compound; case; functional; remark; result
α-cristobalite SiO2 (101) slab, NH2 coverage 4.9 nm⁻²; etch step (*O)3SiF + HF(g) + NH3(g) → (*O)2SiF2 + *OH + NH3(g) (HF breaking the Si-O back bond, with NH3 as the proton's relay), 1.63 nm² slab model; r²SCAN+rVV10; the surface is metastable, as it has a lower form; "ΔZPE‡ (relative to the adsorbed state) 0.02 eV; ΔE_ZPE of the transition state vs. separated reactants 0.18 eV; vibrational zero-point term in the energy of co-adsorption of both unreacted molecules 0.16 eV; ZPE contribution to the overall reaction energy (reactants and products both separated) 0.10 eV"
Si(100)-(2×1), with one F on each dimer atom; etch step (*Si)2(*SiF)SiF + CF2(g) → (*Si)(*SiF)SiF-CF2-*Si (CF2 inserting into the Si-Si back bond), 1.18 nm² cell; r²SCAN+rVV10; -; "ΔZPE‡ (relative to the adsorbed state) 0.02 eV; ΔE_ZPE of the transition state vs. separated reactants 0.06 eV; vibrational zero-point correction to ΔE_ads of the unreacted molecule 0.04 eV; change in zero-point energy from the separated reactants to the product 0.10 eV"